Calculated properties

According to DFT-r2SCAN, an isolated Ag solute atom in D022 TiAl₃ (remark: it replaces Ti; with a chemical potential of -1.72 eV for the replaced atom) has a solution energy E_sol (elemental solute reference) of 0.48 eV.
According to DFT-r2SCAN, Y(Al)–Y(Al) in corundum (Al₂O₃) has a lowest energy found at a separation of 3.85 Å relative to the nearest-neighbor pair (charge state 0) of 0.51 eV.
According to DFT-HSE06, Ge(Zn) in Zn₂GeSiP₄ in I4̄ (on the 2a site, fractional coordinates 0, 0, 0) (remark: further charges may be stable) has a transition level ε(2+/+) measured from the VBM of 1.28 eV, a transition level ε(2+/+) measured down from the CBM of 0.61 eV, a transition level ε(+/0) measured from the VBM of 1.52 eV and a transition level ε(+/0) measured down from the CBM of 0.36 eV.
According to DFT-r2SCAN, BaZrN2 in P4/nmm has a V/N of 18.3 Å^3/atom.
According to DFT-HSE06, a random alloy of V0.375Sn0.625O2 in P42/mnm has a computed bandgap energy of 2.74 eV.
According to DD-RSH-CAM, Scᵢ in YSc₃O₆ in Ia3̄ has a transition level ε(0/-) measured from the VBM of 6.75 eV and a transition level ε(0/-) measured down from the CBM of 0.31 eV.
According to DFT-r2SCAN, the (100) surface of W₂Rh₃Zn in P4/mmm (terminated by a half layer of Rh, with W₂Zn beneath) has an E_vac − EF of 4.09 eV.
According to DFT-r2SCAN, the (001) surface of LaAg(SeO₄)₂ in P1̄ (O-terminated, with O and O beneath) has a surface energy σ of 0.32 J/m2.